Relaxed structures from a DFT study of interstitial O near the interface of SiO2 on Si(111)

They can include metastable forms and reference structures, such as a clean host or a free molecule. Learned potentials proposed many of the starting structures, and made any amorphous part.

A periodic cell (H6O86Si182, charge -2), relaxed in r2SCAN:
274
Lattice="11.5491 0 0 0 13.3358 0 -0.2515 0.7446 30.4363" pbc="T T T"
Si 9.539 3.64 0.556
Si 9.569 10.272 0.645
Si 5.596 10.358 0.643
Si 7.64 0.203 0.68
Si 11.433 0.285 0.707
Si 0.024 6.928 0.699
Si 3.748 6.942 0.71
Si 1.843 10.289 0.713
Si 3.771 0.385 0.813
Si 1.929 3.446 0.759
Si 5.663 3.609 0.814
Si 7.607 6.876 0.824
Si 7.574 9.186 1.334
Si 7.642 2.475 1.386
Si 11.436 2.51 1.459
Si 1.884 5.729 1.458
Si 9.605 5.828 1.46
Si 3.751 9.165 1.493
Si 11.477 9.153 1.474
Si 1.841 12.523 1.458
Si 5.68 12.531 1.501
Si 9.552 12.465 1.508
Si 5.654 5.83 1.565
Si 3.811 2.51 1.757
Si 7.613 9.169 3.743
Si 7.646 2.479 3.778
Si 11.464 2.496 3.83
Si 1.869 5.78 3.828
Si 9.586 5.814 3.82
Si 11.475 9.149 3.829
Si 3.776 9.158 3.844
Si 1.846 12.501 3.824
Si 5.684 5.829 3.897
Si 5.697 12.503 3.853
Si 9.555 12.477 3.852
Si 3.792 2.494 4.044
Si 9.548 1.371 4.619
Si 7.642 4.706 4.59
Si 11.486 4.704 4.641
Si 1.85 8.018 4.602
Si 9.532 8.049 4.589
Si 5.71 8.064 4.623
Si 3.767 11.387 4.625
Si 7.621 11.368 4.614
Si 11.48 11.371 4.623
Si 1.824 1.369 4.665
Si 5.745 1.371 4.673
Si 3.776 4.729 4.721
Si 1.839 1.362 7.02
Si 5.737 1.365 7.017
Si 9.555 1.369 6.979
Si 3.786 4.717 7.049
Si 7.647 4.709 6.952
Si 11.489 4.706 6.991
Si 1.86 8.024 6.963
Si 9.549 8.041 6.965
Si 5.718 8.052 6.982
Si 3.782 11.38 6.981
Si 7.636 11.367 6.977
Si 11.481 11.37 6.974
Si 1.854 10.251 7.737
Si 7.647 0.247 7.795
Si 11.461 0.246 7.794
Si 3.787 0.263 7.787
Si 1.852 3.592 7.792
Si 5.734 3.598 7.767
Si 9.557 3.594 7.755
Si 3.79 6.943 7.789
Si 7.631 6.926 7.774
Si 11.479 6.93 7.77
Si 5.708 10.269 7.77
Si 9.56 10.26 7.771
Si 1.862 3.591 10.139
Si 5.748 3.596 10.113
Si 9.563 3.596 10.103
Si -0.055 6.923 10.136
Si 3.8 6.926 10.14
Si 7.637 6.924 10.143
Si 1.858 10.245 10.081
Si 5.717 10.261 10.122
Si 9.572 10.261 10.135
Si 3.794 0.26 10.153
Si 7.644 0.252 10.151
Si 11.464 13.577 10.151
Si -0.079 2.478 10.896
Si 3.814 2.511 10.889
Si 7.661 2.482 10.929
Si 1.877 5.811 10.932
Si 5.713 5.796 10.941
Si 9.563 5.807 10.914
Si -0.05 9.146 10.923
Si 3.777 9.156 10.884
Si 7.645 9.159 10.915
Si 1.854 12.454 10.885
Si 5.72 12.469 10.937
Si 9.54 12.471 10.974
Si -0.071 2.476 13.24
Si 3.836 2.533 13.234
Si 3.78 9.148 13.221
Si 1.851 12.437 13.231
Si 7.681 2.5 13.291
Si 1.899 5.8 13.297
Si 5.719 5.784 13.308
Si 9.572 5.803 13.267
Si -0.039 9.136 13.285
Si 7.656 9.154 13.269
Si 5.727 12.457 13.298
Si 9.516 12.474 13.346
Si 1.903 1.364 13.838
Si 5.704 8.039 13.948
Si 5.737 1.375 13.987
Si -0.044 4.691 14.037
Si 9.577 8.025 14.037
Si 3.779 11.348 14.044
Si 9.582 1.375 14.133
Si 7.662 4.713 14.127
Si 1.898 8.02 14.081
Si -0.098 11.363 14.069
Si 3.796 4.709 14.209
Si 7.609 11.329 14.206
Si 1.948 1.339 16.12
Si 5.737 1.376 16.308
Si 5.767 8.007 16.25
Si -0.02 4.69 16.382
Si 1.952 7.988 16.448
Si 9.586 7.959 16.373
Si 3.761 11.327 16.396
Si 11.405 11.346 16.427
Si 9.611 1.387 16.523
Si 7.672 4.763 16.499
Si 7.577 11.283 16.634
Si 3.812 4.688 16.657
Si 3.818 13.578 17.022
Si 1.827 3.444 17.146
Si 1.787 10.237 17.105
Si 0.089 13.608 17.053
Si 5.802 3.542 17.241
Si -0.014 6.91 17.156
Si 7.609 13.603 17.163
Si 9.613 3.657 17.269
Si 3.954 6.994 17.318
Si 7.613 7.029 17.299
Si 5.569 10.104 17.274
Si 9.541 10.109 17.285
H 3.776 13.661 18.502
O 0.581 13.773 18.625
O 1.542 2.984 18.719
O 1.608 10.269 18.732
O 7.379 0.498 18.778
O 7.395 7.395 18.799
O 5.925 3.361 18.852
O 9.807 3.825 18.904
O 4.247 7.324 18.924
O 5.184 9.823 18.868
O 9.635 9.808 18.914
Si 1.183 1.633 19.545
Si 0.048 6.779 19.504
Si 4.575 8.65 19.842
O 8.04 11.577 19.84
H 1.079 5.792 19.909
O 10.133 6.225 20.022
O 7.748 4.796 20.149
O 0.523 8.243 20.099
Si 1.595 9.477 20.138
Si 8.037 13.175 20.095
Si 9.358 4.782 20.158
O 9.562 13.695 20.218
O 2.486 1.088 20.311
Si 6.456 3.798 20.327
Si 8.932 10.307 20.291
O 3.115 9.046 20.449
O 0.049 1.93 20.65
O 5.183 4.648 20.947
O 8.014 9.264 21.095
O 6.876 2.55 21.216
O 5.517 8.521 21.161
O 1.146 10.568 21.241
Si 10.602 0.855 21.34
O 10.077 10.742 21.336
O 7.265 13.466 21.436
O 4.728 1.453 21.501
O 9.872 4.17 21.56
Si 3.166 1.5 21.716
O -0.106 12.903 21.85
Si -0.102 11.29 21.955
O 2.675 3.01 22.129
Si 6.715 9.176 22.052
Si 6.22 1.174 22.153
O 9.905 1.692 22.546
Si 5.097 5.204 22.451
O 1.467 7.107 22.563
O 6.552 5.876 22.688
O 6.336 10.629 22.654
Si 10.275 3.259 22.814
O 3.903 6.273 22.774
H 0.712 7.57 22.93
O 2.611 13.846 22.889
O 0.293 3.319 23.113
O 5.587 13.155 23.098
O 7.082 8.282 23.379
Si 1.841 3.417 23.459
O 4.984 3.993 23.525
O -0.018 10.884 23.512
O 6.673 1.915 23.568
Si 2.498 6.387 23.584
Si 6.028 11.794 23.748
Si 6.984 6.779 23.941
O 2.107 4.892 23.997
O 9.609 3.845 24.159
Si 2.208 0.805 24.428
Si 6.012 3.09 24.385
O 8.389 6.223 24.573
O 2.252 2.404 24.661
O 4.818 11.276 24.724
O 0.68 13.687 24.673
O 7.306 11.926 24.8
Si 0.724 10.641 24.912
O 2.297 10.968 24.899
H 9.8 13.118 24.871
O 7.191 3.977 25.042
O 5.782 6.575 25.043
O 2.4 7.163 25.026
Si 8.623 4.687 25.09
O 0.616 9.071 25.25
O 3.207 13.362 25.43
Si 3.536 11.78 25.535
O 5.129 2.574 25.643
Si 11.057 13.092 25.61
O -0.01 11.581 26.008
Si 1.482 7.983 26.067
Si 7.485 12.076 26.388
O 9.169 4.688 26.625
Si 5.715 6.255 26.625
O 0.332 7.199 26.934
O 8.892 11.395 26.874
O 7.418 13.625 26.867
O 10.891 13.961 26.962
Si 5.103 3.218 27.109
O 5.725 4.714 27.104
O 7.039 7 27.146
O 3.746 11.476 27.128
O 2.465 8.639 27.182
O 6.347 11.289 27.206
O 4.363 6.845 27.254
O 3.607 3.308 27.684
O 10.591 9.438 27.745
O 8.498 2.445 27.815
O 10.954 3.15 27.844
O 1.542 1.717 27.93
Si 9.448 3.734 27.896
Si 7.319 1.387 28.04
Si -0.06 1.634 28.05
Si 10.893 7.858 28.04
Si 3.76 8.124 28.002
O 4.885 9.273 28.037
Si 9.26 10.334 28.033
Si 5.003 10.881 27.952
O 5.942 2.226 28.074
O 9.465 7.103 28.092
O 8.032 9.275 28.177
Si 7.955 7.661 28.257
Si 2.639 2.587 28.729
O 9.242 4.467 29.337
O 9.429 11.123 29.437
O 11.065 1.059 29.504
O 0.01 7.697 29.503
O 3.371 7.704 29.508
O 5.068 11.411 29.48
O 7.461 14.019 29.49
O 3.464 1.529 29.647
O 1.913 3.755 29.611
O 7.267 7.275 29.655
H 1.603 11.01 29.657
H 5.234 4.387 29.775

A periodic cell (H6O86Si182), relaxed in r2SCAN:
274
Lattice="11.5491 0 0 0 13.3358 0 -0.2515 0.7446 30.4363" pbc="T T T"
Si 7.589 0.194 0.644
Si 9.516 3.618 0.563
Si 11.421 0.281 0.677
Si 1.929 3.451 0.744
Si 0.007 6.897 0.736
Si 3.734 6.915 0.718
Si 1.831 10.271 0.704
Si 5.587 10.334 0.675
Si 9.567 10.264 0.663
Si 3.758 0.387 0.775
Si 5.65 3.594 0.811
Si 7.584 6.848 0.834
Si 7.569 9.165 1.333
Si 7.621 2.455 1.389
Si 11.434 2.502 1.436
Si 1.828 12.515 1.424
Si 1.873 5.716 1.486
Si 9.581 5.804 1.473
Si 3.733 9.143 1.492
Si 11.469 9.136 1.479
Si 5.65 12.519 1.501
Si 9.524 12.473 1.47
Si 5.635 5.809 1.579
Si 3.796 2.497 1.748
Si 7.599 9.156 3.739
Si 7.626 2.466 3.781
Si 11.453 2.489 3.813
Si 1.855 5.771 3.849
Si 9.565 5.801 3.83
Si 3.756 9.144 3.844
Si 11.46 9.139 3.831
Si 1.83 12.493 3.801
Si 9.532 12.479 3.825
Si 5.666 5.815 3.909
Si 5.672 12.494 3.854
Si 3.775 2.483 4.037
Si 9.536 1.366 4.607
Si 7.623 4.692 4.595
Si 11.468 4.692 4.641
Si 1.832 8.013 4.606
Si 9.515 8.04 4.585
Si 5.694 8.055 4.62
Si 3.742 11.374 4.623
Si 7.604 11.36 4.595
Si 11.46 11.37 4.603
Si 1.807 1.358 4.652
Si 5.725 1.361 4.671
Si 3.76 4.715 4.726
Si 1.82 1.355 7.01
Si 5.716 1.358 7.014
Si 9.541 1.367 6.97
Si 7.627 4.702 6.957
Si 11.47 4.699 6.991
Si 1.84 8.023 6.964
Si 5.699 8.049 6.978
Si 9.529 8.039 6.959
Si 3.755 11.37 6.987
Si 7.618 11.359 6.96
Si 11.46 11.368 6.963
Si 3.767 4.708 7.052
Si 7.632 0.238 7.772
Si 11.444 0.242 7.784
Si 3.765 0.257 7.78
Si 1.833 3.584 7.788
Si 5.713 3.59 7.766
Si 9.539 3.59 7.756
Si 3.77 6.939 7.776
Si 7.612 6.923 7.766
Si 11.458 6.929 7.756
Si 1.823 10.244 7.752
Si 5.691 10.266 7.767
Si 9.54 10.257 7.763
Si 3.772 0.258 10.146
Si 1.842 3.59 10.135
Si 5.725 3.59 10.11
Si 9.545 3.597 10.107
Si -0.079 6.931 10.118
Si 3.777 6.928 10.123
Si 7.617 6.928 10.134
Si 1.82 10.236 10.109
Si 5.702 10.263 10.126
Si 9.549 10.264 10.133
Si 7.63 13.576 10.124
Si 11.448 13.578 10.143
Si 3.791 2.507 10.889
Si 7.641 2.462 10.897
Si 11.452 2.477 10.893
Si 1.848 5.818 10.904
Si 5.69 5.8 10.916
Si 9.548 5.821 10.9
Si 3.761 9.153 10.876
Si 7.631 9.157 10.923
Si 1.833 12.454 10.886
Si 5.704 12.478 10.926
Si 11.448 9.135 10.955
Si 9.526 12.476 10.967
Si -0.085 2.481 13.237
Si 3.81 2.535 13.235
Si 7.66 2.457 13.248
Si 3.763 9.151 13.214
Si 1.833 12.438 13.232
Si 1.86 5.825 13.262
Si 5.688 5.786 13.278
Si 9.563 5.822 13.254
Si 11.435 9.125 13.338
Si 7.645 9.159 13.289
Si 5.712 12.479 13.288
Si 9.512 12.49 13.343
Si 1.882 1.364 13.852
Si 5.695 8.037 13.942
Si 5.711 1.39 14.015
Si -0.063 4.701 14.023
Si 7.652 4.679 13.987
Si 3.775 11.354 14.019
Si 9.571 1.39 14.137
Si 1.862 8.044 14.052
Si -0.115 11.367 14.078
Si 3.746 4.734 14.156
Si 9.501 7.994 14.175
Si 7.598 11.355 14.182
Si 1.927 1.34 16.137
Si 7.673 4.619 16.318
Si 5.692 8.044 16.254
Si 5.706 1.382 16.354
Si -0.021 4.721 16.368
Si 1.867 8.062 16.405
Si 3.767 11.335 16.363
Si 11.389 11.362 16.436
Si 9.611 1.426 16.538
Si 3.736 4.758 16.584
Si 9.446 7.919 16.592
Si 7.58 11.346 16.599
Si 3.794 13.567 17.037
Si 1.803 3.455 17.15
Si 5.712 3.605 17.121
Si 1.794 10.302 17.111
Si 0.064 13.623 17.082
Si 7.381 6.744 17.207
Si -0.034 6.929 17.186
Si 7.617 13.654 17.188
Si 9.638 3.699 17.293
Si 3.838 7.083 17.298
Si 5.608 10.163 17.255
Si 9.506 10.158 17.311
H 3.757 13.597 18.517
O 0.541 0.466 18.662
O 1.504 3.017 18.734
O 6.705 6.374 18.703
O 1.746 10.414 18.747
O 7.441 0.531 18.816
O 5.822 3.803 18.767
O 9.823 3.968 18.925
O 4.123 7.515 18.893
O 5.379 9.855 18.879
O 9.588 9.97 18.958
Si 0.625 6.813 19.431
H 1.898 6.056 19.486
Si 1.193 1.651 19.557
Si 6.263 5.104 19.622
Si 4.633 8.758 19.841
O 0.855 8.302 20.061
O 7.999 11.676 20.113
Si 1.764 9.641 20.159
Si 8.048 13.285 20.181
O 2.545 1.12 20.261
Si 9.901 4.868 20.276
O 11.052 5.995 20.28
Si 8.945 10.394 20.378
O 9.564 13.785 20.375
O 7.599 4.619 20.472
O 8.533 5.771 20.469
O 3.3 9.338 20.542
O 0.132 1.925 20.74
O 5.065 5.374 20.682
O 5.62 8.437 21.103
O 8.056 9.237 21.056
O 1.196 10.64 21.276
O 10.114 10.735 21.415
O 7.215 13.813 21.424
Si 10.68 0.87 21.456
O 4.769 1.402 21.535
O 10.034 3.993 21.598
Si 3.172 1.477 21.698
O -0.06 12.892 21.908
Si 6.774 9.122 22.037
Si -0.063 11.286 22.029
O 2.71 2.967 22.152
Si 5.109 5.503 22.299
Si 6.017 0.86 22.394
O 6.585 6.064 22.622
O 1.385 6.737 22.55
O 6.332 10.576 22.6
O 10.083 1.67 22.737
O 3.913 6.469 22.828
H 0.482 6.901 22.827
O 2.657 13.774 22.838
Si 10.429 3.248 22.954
O 5.073 4.087 23.086
O 0.425 3.44 23.282
O 5.55 12.931 23.251
O 6.557 1.972 23.417
O 7.166 8.35 23.423
Si 1.992 3.38 23.554
Si 2.512 6.324 23.639
O -0.002 10.854 23.57
Si 6.034 11.533 23.863
Si 7.037 6.832 23.957
O 2.45 4.793 24.128
Si 5.949 3.255 24.156
O 9.683 3.881 24.222
Si 2.274 0.686 24.402
O 8.437 6.253 24.564
O 2.353 2.273 24.673
O 0.75 13.587 24.66
O 7.188 4.034 24.805
O 4.816 11.012 24.784
O 7.321 11.75 24.839
O 2.289 10.847 24.949
H 9.854 13.069 24.865
O 5.82 6.58 25.021
O 2.306 7.154 25.016
Si 0.702 10.584 24.986
Si 8.619 4.708 25.076
O 0.527 9.033 25.34
O 3.312 13.217 25.341
O 4.988 2.85 25.386
Si 3.544 11.63 25.57
Si 11.102 13.067 25.623
Si 1.425 7.94 26.112
O 0.014 11.566 26.072
Si 7.522 11.97 26.434
O 9.03 4.66 26.64
Si 5.734 6.27 26.613
O 7.487 13.537 26.828
O 10.931 0.667 26.918
Si 5.077 3.264 26.946
O 8.926 11.295 26.887
O 5.799 4.715 27.042
O 0.309 7.117 26.975
O 7.029 7.057 27.134
O 4.352 6.811 27.218
O 2.444 8.585 27.199
O 6.353 11.23 27.24
O 3.753 11.419 27.163
O 3.621 3.343 27.614
O 5.905 2.135 27.74
O 8.478 2.393 27.817
O 10.913 3.175 27.804
O 10.611 9.371 27.808
O 1.548 1.786 27.904
Si 9.39 3.71 27.902
Si 7.285 1.34 27.958
Si -0.052 1.678 28.027
Si 3.745 8.067 28.012
Si 5.009 10.82 27.996
O 9.441 7.05 28.119
Si 10.882 7.782 28.09
O 4.875 9.214 28.055
Si 9.294 10.28 28.091
Si 7.943 7.635 28.297
O 8.051 9.247 28.274
Si 2.667 2.639 28.696
O 9.186 4.433 29.341
O 7.296 14.041 29.443
O 11.07 1.084 29.469
O 0.004 7.607 29.542
O 3.369 7.628 29.511
O 9.458 11.128 29.454
O 5.068 11.368 29.505
O 3.489 1.573 29.612
O 1.953 3.809 29.585
H 1.588 10.973 29.647
O 7.227 7.213 29.667
H 5.235 4.361 29.767

A periodic cell (H6O86Si182), relaxed in r2SCAN:
274
Lattice="11.5491 0 0 0 13.3358 0 -0.2515 0.7446 30.4363" pbc="T T T"
Si 9.531 3.618 0.556
Si 7.645 0.178 0.695
Si 11.436 0.273 0.714
Si 0.013 6.907 0.744
Si 3.741 6.919 0.747
Si 1.839 10.27 0.722
Si 5.59 10.329 0.682
Si 9.565 10.252 0.68
Si 3.77 0.37 0.812
Si 1.932 3.436 0.752
Si 5.661 3.596 0.819
Si 7.587 6.858 0.845
Si 7.637 2.456 1.387
Si 7.571 9.166 1.357
Si 11.438 2.5 1.451
Si 1.877 5.709 1.482
Si 9.588 5.807 1.465
Si 3.741 9.146 1.514
Si 11.476 9.14 1.495
Si 1.841 12.507 1.459
Si 5.677 12.515 1.504
Si 9.559 12.452 1.523
Si 5.645 5.808 1.594
Si 3.809 2.495 1.752
Si 7.644 2.472 3.779
Si 11.466 2.493 3.824
Si 1.868 5.772 3.845
Si 9.578 5.804 3.824
Si 11.475 9.145 3.844
Si 7.612 9.159 3.756
Si 1.847 12.494 3.826
Si 5.681 5.819 3.92
Si 3.773 9.152 3.859
Si 5.695 12.497 3.857
Si 9.559 12.472 3.863
Si 3.791 2.488 4.041
Si 9.551 1.37 4.614
Si 7.64 4.696 4.596
Si 11.482 4.698 4.64
Si 1.849 8.015 4.605
Si 9.532 8.041 4.59
Si 5.708 8.059 4.631
Si 3.766 11.382 4.631
Si 7.62 11.361 4.608
Si 11.484 11.368 4.631
Si 1.824 1.365 4.659
Si 5.743 1.367 4.668
Si 3.773 4.72 4.727
Si 1.84 1.365 7.013
Si 5.736 1.367 7.01
Si 9.559 1.375 6.972
Si -0.058 4.708 6.987
Si 7.649 4.709 6.955
Si 1.864 8.032 6.958
Si 9.552 8.042 6.962
Si 5.719 8.057 6.985
Si 3.781 11.383 6.989
Si 7.637 11.364 6.965
Si 11.485 11.374 6.98
Si 3.785 4.717 7.051
Si -0.061 6.937 7.749
Si 1.854 10.253 7.747
Si 7.649 0.244 7.766
Si 3.788 0.27 7.78
Si 11.464 0.253 7.786
Si 1.852 3.594 7.787
Si 5.733 3.6 7.76
Si 9.561 3.599 7.751
Si 3.789 6.947 7.775
Si 7.633 6.93 7.765
Si 5.711 10.275 7.77
Si 9.561 10.263 7.761
Si 7.649 0.248 10.112
Si -0.08 0.256 10.141
Si 3.795 0.276 10.145
Si 1.865 3.602 10.132
Si 5.749 3.604 10.103
Si 9.572 3.608 10.097
Si -0.036 6.942 10.107
Si 3.8 6.941 10.12
Si 7.643 6.937 10.13
Si 1.856 10.254 10.096
Si 5.723 10.278 10.123
Si 9.573 10.274 10.123
Si -0.073 2.491 10.89
Si 3.816 2.526 10.884
Si 7.666 2.47 10.874
Si 1.885 5.822 10.915
Si 5.71 5.814 10.909
Si 9.589 5.837 10.871
Si -0.064 9.152 10.921
Si 3.787 9.166 10.875
Si 7.652 9.169 10.904
Si 1.856 12.471 10.877
Si 5.724 12.493 10.924
Si 9.544 12.487 10.954
Si -0.06 2.497 13.233
Si 7.69 2.468 13.218
Si 3.838 2.559 13.23
Si 9.621 5.847 13.213
Si 3.79 9.17 13.211
Si 1.854 12.461 13.22
Si 1.911 5.823 13.28
Si 5.714 5.807 13.269
Si -0.065 9.151 13.287
Si 7.666 9.177 13.261
Si 5.729 12.501 13.287
Si 9.526 12.502 13.325
Si 1.911 1.386 13.841
Si 7.702 4.705 13.894
Si 5.722 8.059 13.938
Si 5.737 1.418 14.003
Si -0.026 4.714 14.025
Si 1.89 8.051 14.032
Si -0.097 11.384 14.046
Si 3.79 11.376 14.015
Si 9.592 1.4 14.122
Si 9.555 8.035 14.094
Si 3.803 4.735 14.205
Si 7.612 11.363 14.163
Si 1.953 1.365 16.124
Si 7.753 4.68 16.196
Si 5.74 1.438 16.342
Si 5.732 8.064 16.251
Si 0.018 4.73 16.375
Si 1.913 8.063 16.379
Si 3.766 11.374 16.36
Si 11.397 11.379 16.399
Si 9.623 1.426 16.522
Si 9.551 7.988 16.478
Si 7.572 11.341 16.575
Si 3.818 4.742 16.67
Si 0.088 13.629 17.045
Si 3.825 13.613 17.032
Si 5.88 3.663 17.142
Si 7.548 6.835 17.055
Si 1.792 10.304 17.075
Si 7.617 13.646 17.14
Si 1.841 3.462 17.168
Si 0.007 6.947 17.165
Si 9.653 3.702 17.25
Si 3.876 7.08 17.277
Si 5.58 10.182 17.261
Si 9.515 10.193 17.292
H 3.777 13.656 18.513
O 7.143 6.518 18.641
O 0.569 13.762 18.626
O 1.502 2.992 18.733
O 6.369 3.875 18.723
O 1.664 10.367 18.706
O 7.359 0.478 18.761
O 9.761 3.941 18.895
O 4.098 7.54 18.862
O 5.264 9.905 18.878
O 9.552 9.991 18.942
Si 1.161 1.625 19.542
Si 6.748 5.225 19.544
Si 0.228 6.868 19.499
Si 4.527 8.788 19.831
H 1.3 5.918 19.882
O 10.336 6.296 20.061
O 0.616 8.349 20.086
Si 1.618 9.632 20.135
O 7.871 11.62 20.106
Si 7.967 13.229 20.12
Si 9.605 4.85 20.244
O 9.515 13.657 20.241
O 2.483 1.1 20.3
O 5.352 5.703 20.296
Si 8.871 10.371 20.361
O 8.009 4.97 20.515
O 3.146 9.278 20.52
O 0.026 1.888 20.656
O 8.001 9.181 21.013
O 4.87 4.533 21.067
O 5.512 8.503 21.097
O 1.083 10.714 21.198
Si 10.543 0.859 21.359
O 10.007 10.747 21.43
O 7.18 13.841 21.358
O 4.728 1.422 21.537
O 10.243 4.195 21.563
Si 3.132 1.494 21.715
Si 6.725 9.08 22.01
Si -0.159 11.314 22.017
O 11.337 12.93 21.973
O 2.662 2.993 22.151
Si 5.989 0.851 22.353
O 9.776 1.752 22.48
Si 4.944 5.191 22.587
O 1.338 7.095 22.642
O 6.431 5.792 22.721
O 6.393 10.519 22.672
Si 10.362 3.229 22.847
O 3.793 6.288 22.902
O 2.639 13.807 22.88
H 0.606 7.589 23.018
O 5.537 12.888 23.169
O 0.324 2.969 23.285
O 7.09 8.177 23.311
O 6.534 1.938 23.402
Si 1.86 3.318 23.533
O -0.011 10.823 23.538
O 4.853 3.962 23.63
Si 2.357 6.352 23.658
Si 6.939 6.708 23.945
Si 6.038 11.536 23.868
O 1.955 4.835 23.988
O 9.672 3.908 24.123
Si 5.965 3.059 24.387
Si 2.307 0.731 24.455
O 8.352 6.179 24.555
O 2.422 2.33 24.693
O 4.814 11.024 24.787
H 9.884 13.123 24.841
O 0.793 13.627 24.753
O 7.226 3.888 24.919
O 2.28 10.899 24.927
O 7.299 11.831 24.859
Si 0.703 10.583 24.956
Si 8.627 4.654 25.073
O 5.756 6.558 25.06
O 2.307 7.071 25.11
O 0.58 9.021 25.305
O 3.355 13.243 25.365
Si 3.545 11.647 25.573
Si 11.107 13.071 25.64
O 5.211 2.456 25.673
O -0.02 11.544 26.036
Si 1.425 7.931 26.146
Si 7.483 12.027 26.459
O 9.127 4.644 26.612
Si 5.702 6.22 26.646
O 8.894 11.364 26.916
O 7.398 13.588 26.874
O 5.753 4.654 27.034
O 0.279 7.145 26.993
O 10.9 13.949 26.971
Si 5.128 3.161 27.125
O 7.023 6.971 27.159
O 2.444 8.582 27.226
O 6.326 11.247 27.24
O 3.73 11.402 27.166
O 4.344 6.775 27.287
O 3.625 3.271 27.66
O 8.506 2.397 27.789
O 10.948 3.142 27.828
O 10.572 9.394 27.782
O 1.546 1.72 27.917
Si 9.434 3.702 27.895
Si 3.747 8.062 28.038
O 4.882 9.205 28.041
Si 4.992 10.813 27.998
Si 7.332 1.348 28.063
Si -0.055 1.633 28.057
O 5.959 2.197 28.116
Si 10.854 7.815 28.103
Si 9.25 10.295 28.078
O 9.425 7.065 28.153
O 8.011 9.248 28.195
Si 7.917 7.636 28.291
Si 2.646 2.579 28.727
O 9.214 4.429 29.331
O 11.072 1.06 29.507
O -0.005 7.667 29.548
O 3.368 7.658 29.542
O 9.417 11.095 29.469
O 5.055 11.352 29.512
O 7.489 13.978 29.502
O 3.462 1.515 29.643
O 1.931 3.759 29.598
O 7.204 7.261 29.674
H 1.601 10.983 29.665
H 5.236 4.392 29.777
